Simulation summary

Hf in P63/mmc, Li diffusing by the vacancy mechanism, substituting for Hf, as a complex with a vacant Hf site | r2SCAN meta-GGA | local magnetic moment on Li in the transition state 0.01 μB | relaxation volume at the saddle point -14.3 Å^3 | shortest Li–Hf separation in the transition-state geometry 2.91 Å
Zr in P63/mmc, Li diffusing by the vacancy mechanism, substituting for Zr, as a complex with a vacant Zr site | r2SCAN meta-GGA | m_Li, lowest-energy state 0 μB | relaxation volume in the lowest-energy state -14.7 Å^3 | nearest lithium-zirconium separation in the lowest-energy state 3.15 Å